DFT results

Within DFT (r2SCAN), tetragonal Zr6AuAl intermetallic (space group P4/mmm, tetragonal) is found to have an interband ε2 (3 eV) of 14 and an interband ε2 (5 eV) of 6.4.
cubic LiMgPtAl intermetallic (space group F-43m, cubic) was studied in DFT (r2SCAN), where its interband ε2 (3 eV) equals 2.6 and its interband ε2 (5 eV) equals 8.5.
hexagonal BaRh2Al9 intermetallic (space group P6/mmm, hexagonal) was studied in DFT (r2SCAN), where its interband ε2 (3 eV) equals 17 and its interband ε2 (5 eV) equals 7.1.
Within DFT (r2SCAN), tetragonal lanthanum nickel ruthenium germanide La2Ni3RuGe4 (space group P-4m2, tetragonal) is found to have an interband ε2 (0.5 eV) of 56, an interband ε2 (0.75 eV) of 47, an interband ε2 (1 eV) of 35, an interband ε2 (1.25 eV) of 25, an interband ε2 (1.5 eV) of 22 and an interband ε2 (2 eV) of 19.
Within DFT (r2SCAN), orthorhombic Nb3Rh4Zn intermetallic (space group Pmma, orthorhombic) is found to have an interband ε2 (3 eV) of 22 and an interband ε2 (5 eV) of 13.
rhombohedral BiSb2Te4 (space group R-3m, rhombohedral) was studied in r2SCAN+rVV10, where its interband ε2 (0.5 eV) equals 79, its interband ε2 (0.75 eV) equals 24, its interband ε2 (1 eV) equals 13, its interband ε2 (1.25 eV) equals 35, its interband ε2 (1.5 eV) equals 63 and its interband ε2 (2 eV) equals 40.
Within DFT (r2SCAN), tetragonal yttrium tungsten carbide Y2WC2 (space group P42/mnm, tetragonal) is found to have an interband ε2 (3 eV) of 11 and an interband ε2 (5 eV) of 8.1.
Within DFT (r2SCAN), tetragonal thulium rhodium silicide TmRh2Si2 (space group I4/mmm, tetragonal) is found to have an interband ε2 (0.5 eV) of 42, an interband ε2 (0.75 eV) of 37, an interband ε2 (1 eV) of 36, an interband ε2 (1.25 eV) of 26, an interband ε2 (1.5 eV) of 21 and an interband ε2 (2 eV) of 17.
Au11Bi3 (space group Immm) was studied in DFT (r2SCAN), where its interband ε2 (3 eV) equals 12 and its interband ε2 (5 eV) equals 5.8.
HoMgSn (space group I4/mmm) was studied in DFT (r2SCAN), where its interband ε2 (0.5 eV) equals 30, its interband ε2 (0.75 eV) equals 27, its interband ε2 (1 eV) equals 23, its interband ε2 (1.25 eV) equals 20, its interband ε2 (1.5 eV) equals 17 and its interband ε2 (2 eV) equals 16.
Within DFT (r2SCAN), tetragonal HfIr2Pt intermetallic (space group P4/mmm, tetragonal) is found to have an interband ε2 (3 eV) of 32 and an interband ε2 (5 eV) of 14.
tetragonal TiIrPtZn intermetallic (space group I-4m2, tetragonal) was studied in DFT (r2SCAN), where its interband ε2 (3 eV) equals 22 and its interband ε2 (5 eV) equals 9.6.
tetragonal TiV2Rh9 intermetallic (space group P4/mmm, tetragonal) was studied in DFT (r2SCAN), where its interband ε2 (3 eV) equals 23 and its interband ε2 (5 eV) equals 6.1.
Within DFT (r2SCAN), SrInGe (space group C2/m) is found to have an interband ε2 (0.5 eV) of 13, an interband ε2 (0.75 eV) of 13, an interband ε2 (1 eV) of 13, an interband ε2 (1.25 eV) of 14, an interband ε2 (1.5 eV) of 17 and an interband ε2 (2 eV) of 27.
Within DFT (r2SCAN), PtAu (space group R-3m) is found to have an interband ε2 (3 eV) of 9.7 and an interband ε2 (5 eV) of 5.5.
Within DFT (r2SCAN), rhombohedral Ti3Ta3Pt2 intermetallic (space group R32, rhombohedral) is found to have an interband ε2 (0.5 eV) of 76, an interband ε2 (0.75 eV) of 57, an interband ε2 (1 eV) of 43, an interband ε2 (1.25 eV) of 50, an interband ε2 (1.5 eV) of 50 and an interband ε2 (2 eV) of 36.